Relaxed structures from a DFT study of these cases:
- bulk polar (Pca21) Hf0.5Zr0.5O2; ordered alloy, stress-free
- bulk CsCl-type RuAl; stress-free
- a shorted capacitor of polar (Pca21) Hf0.5Zr0.5O2 (001) between RuAl(110) electrodes; 8 cation planes thick, ordered alloy, CsCl-type RuAl strained to fit the film, abrupt single-domain model

They can include metastable forms, forms that only their symmetry keeps from distorting, and reference structures, such as a clean host or a free molecule. Many lattices were held, and may come from another functional. Learned potentials proposed many of the starting structures, and made any amorphous part.

A periodic stack of film and electrode (30 Al, 24 Hf, 99 O, 30 Ru and 24 Zr atoms), relaxed in r2SCAN+rVV10 with its third lattice vector free:
207
Lattice="5.2453 0 0 0.0046 15.1053 0 0.0357 -6.3906 31.2009" pbc="T T T"
Zr 2.435 12.619 -0.001
Hf 4.986 15.023 0.116
O 3.378 10.985 0.647
O 0.744 1.601 0.7
O 3.487 6.039 0.695
O 0.797 6.653 0.671
O 0.721 11.644 0.718
O 3.342 0.961 0.758
O 1.416 4.037 1.145
O 4.056 3.565 1.169
O 4.037 8.651 1.214
O 1.349 14.047 1.16
O 1.378 9.026 1.267
O 3.99 13.598 1.279
Zr 2.755 -0.074 2.523
Hf 0.174 2.611 2.461
Zr 2.825 4.987 2.451
Hf 0.182 7.644 2.487
Zr 2.796 9.993 2.516
Hf 0.161 12.663 2.518
O 4.551 0.916 3.197
O 1.91 1.63 3.205
O 4.571 5.963 3.219
O 1.937 6.674 3.184
O 4.557 10.987 3.23
O 1.939 11.71 3.184
O 3.857 3.596 3.719
O 1.219 3.99 3.714
O 1.203 14.048 3.741
O 3.864 8.618 3.754
O 1.217 9.014 3.774
O 3.85 13.666 3.775
Hf 5.07 -0.08 5.025
Zr 2.457 2.62 5.012
Hf 5.087 4.944 5.008
Zr 2.457 7.635 5.037
Hf 5.079 9.969 5.043
Zr 2.463 12.668 5.042
O 3.314 0.892 5.697
O 0.689 1.617 5.726
O 3.326 5.923 5.705
O 0.697 6.642 5.741
O 3.315 10.948 5.714
O 0.684 11.681 5.725
O 1.383 -1.057 6.276
O 4.034 3.579 6.27
O 1.39 3.983 6.267
O 4.029 8.604 6.299
O 1.386 9.012 6.306
O 4.034 13.648 6.292
Hf 0.17 2.618 7.538
Zr 2.79 -0.078 7.552
Zr 2.793 4.966 7.551
Hf 0.178 7.651 7.566
Zr 2.799 9.985 7.577
Hf 0.173 12.68 7.553
O 4.561 0.915 8.245
O 1.931 1.643 8.222
O 1.944 11.715 8.219
O 4.566 5.949 8.254
O 1.933 6.678 8.253
O 4.572 10.973 8.256
O 3.863 -1.454 8.812
O 1.221 -1.051 8.809
O 3.864 3.586 8.806
O 1.218 3.987 8.798
O 3.871 8.61 8.834
O 1.226 9.019 8.847
Hf 5.076 -0.097 10.067
Zr 2.461 2.603 10.068
Hf 5.083 4.951 10.072
Zr 2.45 7.656 10.119
Hf 5.074 9.976 10.104
Zr 2.46 12.668 10.085
O 3.315 0.881 10.737
O 3.311 5.915 10.736
O 3.302 10.935 10.743
O 0.685 1.609 10.772
O 0.688 6.639 10.828
O 0.676 11.701 10.753
O 4.027 -1.462 11.339
O 1.378 -1.049 11.338
O 4.032 3.584 11.349
O 1.384 3.969 11.312
O 4.025 8.6 11.368
O 1.372 9.025 11.396
Hf 0.187 -2.42 12.602
Zr 2.797 -0.084 12.591
Hf 0.175 2.597 12.583
Zr 2.759 4.984 12.573
Zr 2.815 10.014 12.648
Hf 0.176 7.674 12.66
O 1.962 1.658 13.249
O 4.618 10.955 13.25
O 1.98 11.774 13.212
O 4.558 0.905 13.287
O 4.516 5.959 13.329
O 1.961 6.71 13.288
O 1.196 3.999 13.823
O 3.882 -1.454 13.866
O 1.248 -1.022 13.893
O 3.831 3.605 13.891
O 3.892 8.614 13.89
O 1.249 9.068 13.957
Hf 5.054 -0.138 15.11
Zr 2.443 2.599 15.128
Hf 5.038 4.914 15.082
Zr 2.444 -2.415 15.161
Zr 2.418 7.739 15.19
Hf 5.056 10.046 15.181
O 0.734 6.623 15.621
O 3.229 10.934 15.629
O 0.65 1.651 15.658
O 0.641 11.795 15.721
O 3.4 0.95 15.865
O 3.567 6.169 16.219
O 1.331 4.033 16.301
O 3.96 -1.449 16.4
O 3.918 8.703 16.355
O 1.318 -0.95 16.528
O 3.921 3.664 16.481
O 1.236 8.952 16.595
Hf 5.059 7.339 17.407
Hf 0.144 2.563 17.477
Hf 0.187 -2.401 17.685
Zr 2.827 -0.062 17.696
Zr 2.594 4.904 17.786
Zr 2.826 9.964 17.768
O 1.92 1.718 18.009
O 1.534 6.549 18.145
O 4.54 10.991 18.083
O 1.928 -3.345 18.214
O 4.409 1.284 18.693
O 0.864 3.928 18.795
O 4.174 5.931 18.84
O 4.05 8.518 18.84
O 4.187 -1.259 18.898
Al 1.704 -3.621 20.104
Ru 2.629 1.472 20.071
Ru 4.321 4.152 20.116
Ru 4.346 -3.625 20.205
Ru 0.805 -1.162 20.239
Ru 0.913 6.565 20.212
Al 0.024 1.309 20.345
Ru 2.478 9.043 20.321
Al 5.18 9.02 20.264
Al 3.313 -1 20.442
Al 1.761 3.906 20.397
Al 3.401 6.605 20.392
Ru 2.546 -2.386 22.233
Al 3.449 2.718 22.237
Al 5.157 -2.351 22.316
Al 1.703 0.201 22.284
Ru 4.298 0.213 22.322
Ru 0.783 2.687 22.263
Ru 2.586 5.231 22.307
Al 5.204 5.236 22.312
Ru 4.363 7.728 22.328
Ru 0.834 10.275 22.265
Al 3.476 10.261 22.296
Al 1.686 7.747 22.357
Al 1.688 -3.583 24.341
Al 3.41 -1.077 24.347
Ru 2.542 1.461 24.334
Ru 4.327 3.937 24.338
Al 5.246 9.041 24.342
Ru 4.305 -3.588 24.369
Ru 0.798 -1.078 24.35
Al 5.176 1.43 24.414
Al 1.696 3.965 24.385
Al 3.448 6.431 24.386
Ru 0.838 6.483 24.398
Ru 2.62 8.999 24.354
Ru 0.838 -4.839 26.389
Al 3.449 -4.836 26.438
Ru 2.572 -2.316 26.441
Al 5.173 -2.347 26.394
Al 1.659 0.202 26.416
Al 3.432 2.68 26.352
Al 5.221 5.205 26.434
Al 1.763 7.763 26.411
Ru 4.37 7.752 26.405
Ru 4.257 0.158 26.482
Ru 0.785 2.686 26.485
Ru 2.603 5.212 26.477
Al 1.763 -3.695 28.307
Al 5.117 9.153 28.294
Ru 0.681 -1.111 28.474
Al 5.228 1.294 28.488
Ru 2.543 1.541 28.491
Al 1.501 3.998 28.522
Ru 4.151 3.996 28.46
Ru 1.071 6.45 28.496
Al 3.702 6.515 28.472
Ru 2.575 8.934 28.543
Ru 4.345 -3.491 28.551
Al 3.269 -0.999 28.553
O 0.831 8.367 29.634
O 0.927 -2.927 29.789
O 4.22 2.153 29.784
O 3.449 -2.188 29.996
O 1.573 2.86 29.993
O 3.581 7.618 30.016
Zr 2.536 -3.755 31.149
Hf 5.173 -1.424 31.112
Zr 2.519 1.293 31.196
Hf 5.154 3.573 31.172

A periodic stack of film and electrode (30 Al, 24 Hf, 99 O, 30 Ru and 24 Zr atoms), relaxed in r2SCAN+rVV10 with its third lattice vector free:
207
Lattice="5.2453 0 0 0.0046 15.1053 0 1.7959 7.2858 31.0856" pbc="T T T"
Hf 5.095 4.914 0.005
Zr 2.452 7.634 0.024
Hf 5.075 15.072 0.063
O 3.397 10.985 0.637
O 0.755 6.607 0.682
O 0.712 11.612 0.671
O 3.391 0.96 0.755
O 0.834 1.537 0.832
O 3.433 6.012 0.789
O 4.064 3.542 1.205
O 1.423 4 1.235
O 4.058 8.644 1.153
O 1.388 9.018 1.24
O 4.017 13.618 1.174
O 1.384 14.024 1.179
Hf 0.2 2.604 2.529
Zr 2.819 4.977 2.525
Hf 0.164 7.637 2.486
Zr 2.804 10.015 2.481
Hf 0.149 12.678 2.476
Zr 2.769 15.06 2.489
O 1.928 11.712 3.143
O 4.551 0.927 3.233
O 1.919 6.671 3.194
O 4.558 10.995 3.208
O 1.923 1.619 3.281
O 4.574 5.962 3.262
O 3.856 8.619 3.716
O 3.843 13.67 3.722
O 1.192 14.04 3.727
O 3.873 3.587 3.769
O 1.23 3.985 3.785
O 1.21 9.01 3.751
Zr 2.459 7.639 5.03
Hf 5.081 9.974 5.018
Zr 2.462 12.672 5.007
Hf 5.088 15.024 5.022
Zr 2.467 2.615 5.07
Hf 5.087 4.943 5.055
O 3.321 5.921 5.728
O 3.31 10.945 5.679
O 0.689 11.679 5.699
O 3.338 16.002 5.733
O 0.702 1.604 5.779
O 0.703 6.64 5.752
O 4.039 3.579 6.322
O 1.392 3.979 6.328
O 4.035 8.602 6.275
O 1.387 9.009 6.285
O 4.039 13.643 6.264
O 1.401 14.043 6.258
Hf 5.421 12.677 7.528
Hf 5.427 2.619 7.586
Zr 2.802 4.964 7.591
Hf 5.42 7.647 7.561
Zr 2.798 9.987 7.551
Zr 2.793 15.031 7.553
O 1.937 6.677 8.246
O 4.574 10.966 8.221
O 1.95 11.718 8.184
O 4.571 5.943 8.282
O 4.565 16.027 8.268
O 1.934 16.74 8.289
O 3.868 8.606 8.814
O 1.226 9.019 8.818
O 3.871 13.655 8.794
O 1.222 14.053 8.777
O 3.871 3.583 8.862
O 1.227 3.986 8.871
Zr 2.458 2.628 10.132
Hf 5.073 4.947 10.125
Zr 2.45 7.64 10.103
Hf 5.068 9.967 10.074
Zr 2.469 12.656 10.053
Hf 5.103 15.018 10.058
O 3.292 10.92 10.701
O 0.656 11.708 10.686
O 3.301 5.903 10.783
O 0.673 6.663 10.776
O 3.348 16.011 10.758
O 0.714 16.698 10.871
O 4.043 13.667 11.316
O 1.404 14.046 11.277
O 4.033 3.571 11.417
O 1.381 3.992 11.421
O 4.008 8.593 11.354
O 1.366 9.023 11.353
Hf 5.416 12.645 12.537
Hf 5.415 7.66 12.616
Zr 2.806 9.978 12.624
Zr 2.771 15.052 12.55
Zr 2.815 4.978 12.673
Hf 5.456 17.734 12.674
O 1.985 11.77 13.091
O 1.955 6.716 13.241
O 4.599 10.917 13.179
O 4.61 5.908 13.307
O 1.984 16.778 13.334
O 4.526 16.065 13.406
O 3.846 13.668 13.829
O 1.212 14.078 13.758
O 3.897 8.575 13.9
O 1.215 9.038 13.899
O 3.922 3.564 13.978
O 1.27 4.002 14.005
Zr 2.423 12.629 15.023
Zr 2.416 7.677 15.143
Hf 5.062 14.913 15.067
Hf 5.016 4.978 15.22
Hf 5.026 9.973 15.169
Zr 2.485 17.79 15.222
O 3.142 10.808 15.473
O 5.785 11.802 15.46
O 3.25 5.919 15.708
O 5.929 6.649 15.819
O 0.988 16.496 15.778
O 1.325 13.986 16.207
O 3.747 16.239 16.283
O 1.284 9.045 16.449
O 3.923 13.667 16.382
O 3.866 8.541 16.469
O 1.218 3.886 16.563
O 3.899 18.778 16.587
Hf 5.25 17.427 17.362
Zr 2.769 10.137 17.547
Hf 5.414 12.626 17.466
Hf 5.338 7.689 17.602
O 4.758 10.679 17.624
Zr 2.564 14.971 17.592
O 2.107 12.04 17.722
Zr 2.617 5.06 17.781
O 4.613 5.792 18.244
O 1.913 6.969 18.308
O 1.837 16.834 18.292
O 5.834 14.458 18.484
Ru 5.553 9.592 19.728
Ru 3.936 14.578 19.788
Al 2.936 16.984 19.842
Al 4.872 19.684 19.841
Ru 3.825 7.003 19.887
Ru 2.122 11.919 19.879
Ru 5.503 17.244 19.936
Al 1.268 7.14 20.098
Ru 2.231 19.514 20.122
Al 1.336 14.372 20.151
Al 2.966 9.534 20.261
Al 4.717 12.047 20.26
Ru 3.856 18.328 21.941
Al 2.998 5.814 22.043
Ru 5.61 5.767 21.951
Al 4.741 8.317 21.986
Al 6.428 10.756 22.045
Al 3.03 13.331 22.008
Ru 2.122 15.811 21.982
Al 4.733 15.806 22.009
Ru 2.094 8.287 22.096
Al 6.437 18.295 22.104
Ru 3.812 10.827 22.184
Ru 5.655 13.292 22.168
Ru 3.857 6.989 24.022
Al 4.75 19.59 24.037
Al 6.482 7.014 24.102
Ru 5.602 9.546 24.131
Ru 2.129 12.075 24.135
Ru 3.875 14.561 24.11
Ru 5.622 17.05 24.103
Al 3.003 17.072 24.08
Ru 2.129 19.594 24.055
Al 2.981 9.53 24.217
Al 4.732 12.038 24.246
Al 6.511 14.585 24.187
Al 4.68 8.089 25.971
Al 6.559 10.846 26.112
Al 4.748 15.822 26.149
Ru 3.942 18.347 26.136
Al 6.556 18.341 26.133
Al 3.018 20.881 26.073
Al 2.94 13.372 26.241
Ru 2.119 15.854 26.249
Ru 5.656 20.84 26.152
Ru 2.077 8.275 26.265
Ru 5.548 13.312 26.307
Ru 3.894 10.797 26.447
Ru 5.25 9.366 27.853
Ru 2.371 19.604 28.12
Ru 3.916 6.935 28.202
Al 6.609 14.508 28.227
Ru 5.652 17.137 28.25
Al 3.001 17.213 28.235
Al 5.08 19.616 28.172
Al 6.531 6.852 28.284
Ru 1.918 12.009 28.305
Ru 3.916 14.784 28.329
Al 4.453 12.335 28.391
Al 2.508 9.466 28.538
O 3.98 8.743 29.342
O 3.971 18.689 29.327
O 6.589 8.34 29.427
O 5.681 15.33 29.578
O 5.301 21.054 29.614
O 2.599 21.194 29.636
O 5.287 11.588 29.814
O 3.06 16.203 29.802
O 2.61 10.754 29.903
Zr 4.287 9.945 31.041
Hf 6.923 17.237 31.028
Zr 4.226 19.933 31.05
